Computed values

r²SCAN+rVV10 predicts that the reaction H(surface) + HF(g) → F(surface) + H2(g) on partially F-substituted Si(111):H (one H per top Si atom, 2.6 H nm⁻² exchanged for F) (1.15 nm² cell) (remark: this method missed its lab check on metals) has a mean reaction energy (from zero up to this coverage) of -1.02 eV and a mean reaction energy (from 0.9 per nm² up to this coverage) of -1.01 eV.

r²SCAN+rVV10 gives the reaction NH2(surface) + 1/2 Br2(g) → Br(surface) + 1/2 N2(g) + H2(g) on Br-exchanged β-Si₃N₄(0001) (initially 6.0 NH₂ and 6.0 NH per nm², 0.7 NH₂ per nm² replaced by Br) (1.50 nm² cell) (remark: not checked against measurements) a mean reaction energy (from zero up to this coverage) of 0.05 eV.